Simulation summary

compound; symmetry; case; functional; remark; result; lab value
In2Ga3P4As; Imm2; -1.6% biaxial strain in the (010) plane; PBE; -; volume 23.1 Å³/atom; -
tetragonal Sr₂MnReSb₄; I4̄m2, #119; -; LDA; -; "density of states within about 0.2 eV of the Fermi level 0.511 states/eV per atom; spin polarisation near the Fermi level -10.92 %; largest spin moment on one atom 2.929 μB"; -
rhombohedral PtAgRh₃; R3m, #160; -; PET-OMAD-S (machine-learned potential); without LO-TO splitting; highest zone-center phonon frequency 233 cm-1; -
bcc indium metal; -; -; optB86b-vdW; -; theoretical band gap 0.00 eV; In (phase not stated): band gap = 0 eV (a metal, no gap)